{"compound": "InAuS2", "space_group": "R-3m", "method": "PBEsol", "calculated smallest direct gap [eV]": 0.992}
{"compound": "HgTiHf", "space_group": "P4/nmm", "method": "optB88-vdW", "DOS within ~0.2 eV of E_F [states/eV per atom]": 1.004}
{"compound": "TlOsOCl4", "space_group": "C2/m", "method": "SCAN+rVV10", "atomic volume [Å³/atom]": 22}
{"compound": "KHCl2", "space_group": "C2/c", "method": "r2SCAN", "remark": "without LO-TO splitting", "maximum zone-center phonon frequency (no LO-TO splitting) [cm^-1]": 955}
{"compound": "BiSeO", "space_group": "I4/mmm", "method": "PET-OMat-S (machine-learned potential)", "remark": "without LO-TO splitting", "maximum zone-center phonon frequency (no LO-TO splitting) [cm^-1]": 381}
{"compound": "BaGeO", "space_group": "R-3m", "method": "PBEsol", "remark": "without LO-TO splitting", "maximum zone-center phonon frequency (no LO-TO splitting) [cm^-1]": 327}
{"compound": "Lu4C2SSe", "space_group": "P-6m2", "system": "lattice fixed to that of Sc4C2SSe", "method": "HSE06", "calculated VBM–CBM gap [eV]": 0.0}
{"compound": "Zn4BeMgTe6", "space_group": "P3m1", "method": "r2SCAN", "hole effective mass m_h* harmonically averaged over directions [m_e]": 0.310}